Calculated properties

formula & symmetry & case & theory & remark & result \\
\hline
HfAl & Cmcm & aluminum-on-hafnium antisite defect & r2SCAN + dilute-defect thermodynamics & not checked against measurements & effective defect formation energy E$_f$,eff from the local Arrhenius slope of concentration at 300 °C, stoichiometric compound 1.34 eV; apparent defect formation energy at 300 °C, 0.2 at.% excess Al 0.00 eV; apparent defect formation energy at 300 °C, 0.2 at.% excess Hf 2.68 eV \\
Al3Nb & I4/mmm & Nb on Al's site paired with interstitial Al, lowest such form found, D022 structure & r2SCAN + dilute-defect thermodynamics & not checked against measurements & effective defect formation energy E$_f$,eff from the local Arrhenius slope of concentration at 300 °C, stoichiometric compound 6.41 eV; apparent defect formation energy at 300 °C, 0.2 at.% excess Al 8.28 eV; apparent defect formation energy at 300 °C, 0.2 at.% excess Nb 5.02 eV \\
Pd$_2$Al$_3$ & P$\bar{3}$m1 & palladium-on-aluminum antisite defect, Wyckoff multiplicity 2, site symmetry 3m. & r2SCAN + dilute-defect thermodynamics & not checked against measurements & effective defect formation energy E$_f$,eff from the local Arrhenius slope of concentration at 300 °C, stoichiometric compound 2.45 eV; apparent defect formation energy at 300 °C, 0.2 at.% excess Al 3.03 eV; apparent defect formation energy at 300 °C, 0.2 at.% excess Pd 1.45 eV \\
Ru$_2$Al$_3$ & I4/mmm & ruthenium-on-aluminum antisite defect, site point group 4mm, Wyckoff multiplicity 4 & r2SCAN + dilute-defect thermodynamics & not checked against measurements; uses lower magnetic states in which it wasn't relaxed & effective defect formation energy E$_f$,eff from the local Arrhenius slope of concentration at 300 °C, stoichiometric compound 2.06 eV; apparent defect formation energy at 300 °C, 0.2 at.% excess Al 3.90 eV; apparent defect formation energy at 300 °C, 0.2 at.% excess Ru 0.21 eV \\
Al6Re & Cmcm & Re on Al's site, site of multiplicity 8 and symmetry ..m & PBEsol + dilute-defect thermodynamics & not checked against measurements & effective defect formation energy E$_f$,eff from the local Arrhenius slope of concentration at 300 °C, stoichiometric compound 2.89 eV; apparent defect formation energy at 300 °C, 0.2 at.% excess Al 4.16 eV; apparent defect formation energy at 300 °C, 0.2 at.% excess Re 1.08 eV \\
PtAl$_2$ & Fm$\bar{3}$m & platinum self-interstitial, most favourable hollow-site position identified, excluding dumbbell configurations & r2SCAN + dilute-defect thermodynamics & not checked against measurements & effective defect formation energy E$_f$,eff from the local Arrhenius slope of concentration at 300 °C, stoichiometric compound 0.50 eV; apparent defect formation energy at 300 °C, 0.2 at.% excess Al 1.49 eV; apparent defect formation energy at 300 °C, 0.2 at.% excess Pt 0.00 eV \\
Cu$_2$Al$_3$ & P$\bar{3}$m1 & aluminum vacancy defect, Wyckoff multiplicity 1, site symmetry -3m. & r2SCAN + dilute-defect thermodynamics & this method missed its lab check on diffusion in compounds & effective defect formation energy E$_f$,eff from the local Arrhenius slope of concentration at 300 °C, stoichiometric compound 0.48 eV; apparent defect formation energy at 300 °C, 0.2 at.% excess Al 0.58 eV; apparent defect formation energy at 300 °C, 0.2 at.% excess Cu 0.42 eV \\
Al3Li & Pm-3m & Li on Al's site & RPBE + dilute-defect thermodynamics & not checked against measurements & effective defect formation energy E$_f$,eff from the local Arrhenius slope of concentration at 300 °C, stoichiometric compound 0.25 eV; apparent defect formation energy at 300 °C, 0.2 at.% excess Al 0.31 eV; apparent defect formation energy at 300 °C, 0.2 at.% excess Li 0.19 eV \\